First-principles data

| formula | symmetry | method | result |
|---|---|---|---|
| LiZnPS4 | I-4 | r2SCAN, of the electrons alone | index of refraction 2.128 |
| Ca3In2N4 (calcium indium nitride) | #12 | r2SCAN, of the electrons alone, at long wavelengths | index of refraction 2.576; n_max − n_min 0.055 |
| Na2SrTa2O7 (sodium strontium tantalum oxide) | #139 | r2SCAN, of the electrons alone, at long wavelengths | index of refraction 1.964; n_max − n_min 0.116 |
| K2BiScTe4 | P2/m | r2SCAN, of the electrons alone, at long wavelengths | index of refraction 2.895; n_max − n_min 0.913 |
| bismuth niobate | #13 | PBE, of the electrons alone | index of refraction 2.610; n_max − n_min 0.317 |
| YInO3 | R3c | r2SCAN, of the electrons alone, at long wavelengths | index of refraction 2.027; n_max − n_min 0.049 |
| Ho2ZnTiO6 (holmium zinc titanium oxide) | #11 | PBEsol, of the electrons alone, at long wavelengths | index of refraction 2.326; n_max − n_min 0.102 |
| NaAl(SO4)2 | C2/m | r2SCAN, of the electrons alone, at long wavelengths | index of refraction 1.550; n_max − n_min 0.023 |
| Lu6(BO3)4(CO3)2(C2O4) | #14 | r2SCAN, of the electrons alone, at long wavelengths | index of refraction 1.711; n_max − n_min 0.054 |
| Zr2TiGeO8 | #82 | r2SCAN, of the electrons alone, at long wavelengths | index of refraction 2.248; n_max − n_min 0.131 |
| CdSi(BO3)2 | #148 | r2SCAN, of the electrons alone, at long wavelengths | index of refraction 1.804; n_max − n_min 0.085 |
| Sr7W4O19 (strontium tungsten oxide) | #5 | r2SCAN, of the electrons alone, at long wavelengths | index of refraction 2.058; n_max − n_min 0.077 |
| LaPtSb (lanthanum platinum antimonide) | #216 | r2SCAN, of the electrons alone, at long wavelengths | index of refraction 4.500; n_max − n_min 0.000 |
| La2Ti3O9 | P-3c1 | r2SCAN, of the electrons alone, at long wavelengths | index of refraction 2.433; n_max − n_min 0.065 |
| RbSc(SeO3)2 | P63mc | r2SCAN, of the electrons alone, at long wavelengths | index of refraction 1.767; n_max − n_min 0.225 |
| K3Sc2V3O12 (potassium scandium vanadium oxide) | #15 | r2SCAN, of the electrons alone, at long wavelengths | index of refraction 1.887; n_max − n_min 0.054 |